Task: estimate the r2SCAN result for YZn12 (space group I4/mmm).
Answer: K0 95 GPa

Q: What does r2SCAN+rVV10 give for Rb2CuRhCl6 (space group P-3m1)?
A: The ε(0) is 7.9.